First-principles data

Formula & Symmetry & Theory & Cell volume per atom [Å³/atom] \\
\hline
tetragonal Hf₂CrSi₂ & P4/mbm, No. 127 & SG4 & 15.7 \\